Calculated properties

* Cs₂YbBr₄ (No. 139): r2SCAN shifted to the HSE06 gap+SOC refractive index at 589 nm (across c) 1.77, refractive index at 589 nm (along c) 1.71
* Sr₂IrPdAl₄ (No. 38): r2SCAN computed band gap with spin-orbit coupling 0.00 eV
* Sn₂MoO₆ (No. 150): r2SCAN+U shifted to the HSE06 gap refractive index at long wavelengths 2.21, electronic permittivity 4.90, refractive index at 589 nm 2.31, birefringence at long wavelengths 0.138, birefringence at 589 nm 0.140, onset of direct absorption at 1 per μm 1.81 eV
* Cs₅As₂At (No. 140): r2SCAN+rVV10 energy of formation -0.8 eV per atom